Simulation summary

Formula  Space group  Case  Functional  Remark  Result
Y3TaO7  Cmcm  +4.5% shear strain between [001] and [100]  HSE12s  -  computed lowest direct band-gap energy E_dir 5.432 eV
hexagonal lithium iodate  -  -1% uniaxial strain along [0001]  DFT-r2SCAN  -  hole effective mass (harmonic mean over directions) 8.096 m₀
Cl1 Cs2 Cu1 I5 Mn1  Fmm2  spins up-up-down  PBEsol+U  -  maximum atom-resolved spin moment 3.936 μB; ΔE vs. the calculation with initially parallel spins 5.163 meV per Mn atom
Ag1 Co2 Cu3  P4/mmm  -  DFT-r2SCAN  -  calculated density 9.325 g/cc; mean nearest-neighbour (NN) spacing 2.540 Å; a-axis lattice constant 2.564 Å; unit-cell parameter c 11.28 Å; mean bond length between the Co site and its 12 nearest neighbours 2.548 Å
Eu3 Pt4 Sc1  P4/mmm  -  DFT-HSE06  -  V/N 22.1 Å^3/atom
oxyvanite (trivanadium pentoxide)  -  at 2.5 GPa  DFT-r2SCAN  -  distance from V to its farthest first-shell neighbor 2.128 Å; ΔV/V_0 -1.099 %
NbAu3Ni  C2/c  -  PET-OMat-S (machine-learned potential)  -  lowest optical phonon frequency at Γ (imaginary shown as negative) -32.35 cm^-1
Ba3Mg2Cu2As4  P-3m1  -  SevenNet-l3i5 (machine-learned potential)  -  G_Hill 26.28 GPa; VRH Young's modulus 66.90 GPa; C11 88.08 GPa; C12 34.71 GPa; C13 30.20 GPa; C33 77.11 GPa
alpha-strontium aluminate  -  -  TM  -  median optical transition energy 10.61 eV
Cu2Al3  P-3m1  -0.8% biaxial strain in the (10-10) plane  DFT-HSE06  -  density of states within about 0.2 eV of the Fermi energy 0.179 states/eV per atom
ZrNbAg12Sb2  I4/mmm  -  vdW-DF-cx  doubtful: it includes the strain energy of another functional's geometry  E_f 0.17 eV/atom
SrLi4P2  Cmmm  -  vdW-DF3-opt1  doubtful: it includes the strain energy of another functional's geometry  E_f -0.67 eV/atom
Al1 C2 Zr5  P6̄m2  -  PET-OMat-S (machine-learned potential)  -  V/N 18.1 Å^3/atom
Cd1 Mg2 S4 Zn1  P3m1  +1.2% biaxial strain in the (0001) plane  DFT-PBEsol  -  CBM effective mass 0.20 m₀
Al1 Au1 Co1  F4̄3m  -  DFT (LDA)  not the ground state; doubtful: it includes the strain energy of another functional's geometry  E_f 0.17 eV/atom
Co3 Ni7  C2/m  -  PBEsol+DMFT  -  largest persistent d-electron local moment in the paramagnet 1.313 μB; largest unscreened (instantaneous) d-shell local moment 1.755 μB; mass enhancement m*/m 2.611